Simulation summary

SevenNet-0+D3(BJ) (machine-learned potential) gives SnSc2Se2Te2 (P1) a formation energy per atom of -1.07 eV/atom. PBEsol predicts that ordered Ni₃Si₀.₅Ge₀.₅ (#166) (+1.5% strain along the [0001] axis, no transverse cell relaxation) has a calculated bandgap energy of 0.00 eV. r2SCAN gives ordered CdSn₀.₅Ge₀.₅Bi₂ (#40) a volume of 36.8 A^3/atom. PBEsol gives LuGa₂ (#191) (remark: without LO-TO splitting) a highest Γ-point phonon frequency of 243 1/cm. MACE-MPA-0 (machine-learned potential) gives Ni₆Pd₂Sn₃Sb (#25) a volume of 16.6 A^3/atom. r2SCAN predicts that MgCd₂O₃ (#156) has a D_calc of 5.550 g/cm³, an average nearest-neighbor distance ⟨dNN⟩ of 2.085 Å, a unit cell dimension a of 3.482 Å, a unit cell dimension c of 16.93 Å and a mean bond length between the Cd site and its 4 nearest neighbours of 2.175 Å. GLLB-SC predicts that SrMoO₄ (#88) (at p = 16 GPa) (remark: doubtful) has an effective mass of electrons of 3.95 m0. PET-OMat-S (machine-learned potential) gives Eu₃Zn₆Al₃SiGe₂ (#5) a lowest optical phonon frequency at Γ (imaginary shown as negative) of 65.29 1/cm. r2SCAN gives Cs₃O₄F (#139) (at p = 8 GPa) a volume of 19.6 A^3/atom. rev-vdW-DF2 predicts that ordered VPtSe₂.₅Te₁.₅ (#156) (ISPIN = 1) has a unit cell dimension a of 3.684 Å, a unit cell dimension c of 22.99 Å, a D_calc of 7.804 g/cm³ and an average nearest-neighbor distance ⟨dNN⟩ of 2.571 Å. SG4 gives Sb₄Te₃ (#166) a volume of 30.3 A^3/atom. HISS gives PbCu₂O₃ (#65) (with the lattice vectors of CaCu₂O₃) an electronic DOS in a window of about ±0.2 eV centered on the Fermi energy of 0.212 states/eV per atom. PBEsol predicts that Mn3Fe4Co (P2/m) has a unit cell dimension a of 2.397 Å, a lattice parameter b of 3.962 Å, a unit cell dimension c of 9.084 Å, a D_calc of 8.643 g/cm³, an average nearest-neighbor distance ⟨dNN⟩ of 2.384 Å and a conventional unit cell angle β of 95.12 deg. PBEsol predicts that UAgSb₂ (#129) (remark: without LO-TO splitting) has a highest Γ-point phonon frequency of 164 1/cm. MACE-MPA-0 (machine-learned potential) gives Ir2CoNiAl4 (P4/mmm) a volume of 12.8 A^3/atom. r2SCAN predicts that HgZnO2 (I41/amd) has a volume of 12.3 A^3/atom. HSE06 gives MgSc₂SiS₆ (#148) a formation energy per atom of -1.43 eV/atom. PBEsol gives Al₆C₃N₂ (#166) (+1% strain along the [11̄00] axis, no transverse cell relaxation) an E(ε) − E(0) of 0.990 meV atom⁻¹ and a uniaxial normal stress (compression negative) of 2.853 GPa. LDA gives TaWS₅ (#15) an electronic DOS in a window of about ±0.4 eV centered on the Fermi energy of 0.551 states/eV per atom. vdW-DF2 gives ScZrBi (I4/mmm) (-3% biaxial strain in the (110) plane) a volume of 25.3 A^3/atom. PBEsol gives LiTaO3 (R-3c) (+4.5% shear strain between [0001] and [1-100]) an E(ε) − E(0) of 7.514 meV atom⁻¹ and a stress in shear of 5.037 GPa. HSE06 gives AgAlSeSO₈ (#12) (C2/m ordered phase, 100% dissimilar pairs) an E − E(Cm ordering) of -2.620 meV atom⁻¹. PBEsol gives NaLi₂CrO₄ (#121) (at p = 7.5 GPa) a magnetic moment of 0.12 μ_B/atom. B3LYP gives ordered Ba₀.₅Sr₀.₅HfO₃ (#121) a calculated bandgap energy of 5.84 eV. LDA predicts that K₂CaPbI₆ (#225) has an effective mass of electrons of 0.32 m0. r²SCAN-L predicts that ordered Ba₀.₂₅Ca₀.₇₅O (#65) (at p = 1.5 GPa) has a volume of 15.4 A^3/atom. HSE06 gives Gd₃Si₇ (#65) an electronic DOS in a window of about ±0.2 eV centered on the Fermi energy of 0.223 states/eV per atom, a DOS spin polarization near EF of -15.32 % and a maximum local spin moment of 7.098 μ_B. PET-OMat-S (machine-learned potential) predicts that Ba₂Fe₂O₇ (#227) has a volume of 14.7 A^3/atom. HSE03 gives LaAlRu₂O₆ (#146) (with the lattice vectors of LaScRu₂O₆) a calculated bandgap energy of 0.00 eV. MACE-MPA-0 (machine-learned potential) gives RbCoO₆I (#149) an elastic stiffness constant C44 of 10.17 GPa, a Poisson's ratio (Hill) of 0.280, a longitudinal wave velocity of the polycrystalline aggregate of 3.954 km/s, an aggregate shear-wave velocity VS of 2.186 km/s and an elastic Debye temperature θD of 290.7 K. r2SCAN predicts that NbSiC2 (R3m) (on the lattice of TiSiC2) has an average nearest-neighbor distance ⟨dNN⟩ of 1.926 Å and a mean bond length between the Nb site and its 4 nearest neighbours of 2.047 Å. r2SCAN gives TaMoRh₈ (#65) (ε_biax = +2% in the (001) plane) a volume of 14.5 A^3/atom.